Calculated properties

a-HfO2 with a surface OH coverage of 6.7 per nm², reaction [C7H5O2]* + Hf(NMe2)4 → NMe2* + [C7H5O2]Hf(NMe2)3* (Hf(NMe2)4 = tetrakis(dimethylamido)hafnium) at a full inhibitor layer of benzoic acid (bound by PhCOOH + OH* → C7H5O2* + H2O; 5.0 per nm²), less one molecule per cell,, in-plane cell area 1.19 nm², pressure of the gas 10 Pa / transition-state theory on rev-vdW-DF2//r2SCAN+rVV10 (remark: not checked against measurements; from a constrained structure, not a true saddle; one patch of a glass that a learned potential made; the final products' energy is unknown; with estimated vibrations) / log10 of the net rate per site in s⁻¹ at 150 °C, for this reaction in the absence of competing ones -49.1 / log10 of the net rate per site in s⁻¹ at 250 °C, for this reaction in the absence of competing ones -41.2 / log10 of the net rate per site in s⁻¹ at 350 °C, for this reaction in the absence of competing ones -35.8